Y2La2O (P4/mmm, #123) by HLE17 => density of states N(E) averaged over approximately EF ± 0.4 eV 1.628 states/eV per atom